Calculated properties

- Cu1 Li1 Rh2 Sn2 Zr2 (R3m): r2SCAN+rVV10 volume per atom 16.6 Å³ per atom